DFT results

tetragonal Zr2CaSrO6 (P4/mmm) by GGA-PBE -> mean electron effective mass 0.52 m_e